| Formula | Space group | Functional | Direction-averaged lattice contribution to the thermal conductivity at 300 K [W m-1 K-1] | Tr(κL)/3 at 300 K with zero isotopic mass variance [W m-1 K-1] | expt. |
|---|---|---|---|---|---|
| BN | #216 | PBEsol | 879.1 | 1853 | thermal conductivity 6 W/(cm K) (cubic, polycrystal) |